Calculated properties

At the r2SCAN meta-GGA level, the indium gallium aluminum antimonide InGa5AlSb7 in R3m, No. 160 (remark: doubtful: the gap is so narrow that the bands may be inverted) shows a hole effective mass (harmonic mean over directions) of 0.076 m₀. At the DFT-LDA level, KRbI2BrCl in P1 (remark: doubtful) shows a hole effective mass (harmonic mean over directions) of 2.008 m₀. According to TASK, the lutetium aluminum niobium oxide LuAlNb2O8 in Cm, No. 8 (remark: doubtful) has a hole effective mass (harmonic mean over directions) of 5.683 m₀. According to GGA-PBEsol, LiBiF6 (lithium hexafluorobismuthate) in P312, No. 149 (remark: doubtful) has a hole effective mass (harmonic mean over directions) of 4.169 m₀. According to r2SCAN meta-GGA, the francium bromide FrBr2 in C2/m, No. 12 has a hole effective mass (harmonic mean over directions) of 1.018 m₀. According to r2SCAN meta-GGA, Al6PAs5 in C222, No. 21 has a hole effective mass (harmonic mean over directions) of 0.282 m₀. At the GGA-PBEsol level, RbCs3Br3I in Amm2, No. 38 (remark: doubtful) shows a hole effective mass (harmonic mean over directions) of 1.837 m₀. According to r2SCAN meta-GGA, the copper indium gallium oxide Cu2InGaO4 in C2/m, No. 12 (remark: doubtful) has a hole effective mass (harmonic mean over directions) of 2.951 m₀. According to r2SCAN+D3(BJ)-ATM, Cd2ZnMg2S2Te3 in Cm, No. 8 has a hole effective mass (harmonic mean over directions) of 0.531 m₀. According to r2SCAN+D3(BJ), Cu2ZrSe3 in C2/m has a hole effective mass (harmonic mean over directions) of 0.477 m₀. At the DFT-LDA level, Zn5MgTeSSe4 in Cm, No. 8 shows a hole effective mass (harmonic mean over directions) of 0.377 m₀ and a ΔH_mix relative to MgZn5S2Se4 (Cm) and MgZn5Te2Se4 (Cm) of 19.81 meV per atom. At the MS-PBEl level, the gallium aluminum selenide GaAlSe3 in R3c, No. 161 shows a hole effective mass (harmonic mean over directions) of 0.483 m₀. According to r2SCAN meta-GGA, the potassium tin hydride K2SnH6 in Fm-3m, No. 225 has a hole effective mass (harmonic mean over directions) of 0.885 m₀. At the GGA-PBEsol level, Tl3TeCl in C2/m shows a hole effective mass (harmonic mean over directions) of 0.701 m₀. According to r2SCAN meta-GGA, TlLiSSe in Cc, No. 9 has a hole effective mass (harmonic mean over directions) of 0.458 m₀. According to HSE06 hybrid DFT, the Ca-Zr-Rh-Al compound CaZrRhAl in F-43m, No. 216 (remark: doubtful) has a hole effective mass (harmonic mean over directions) of 0.747 m₀.